Computed values

With r²SCAN, we obtain for Ti substituting for Cu at the (211) twin boundary in θ-CuAl2 (1.36 solute atoms per nm²) (remark: not checked against measurements; may include another fault beside the boundary; a lower, rearranged form isn't counted) an E_seg (best site, relative to the matching site in bulk CuAl2, negative if bound) of -0.73 eV.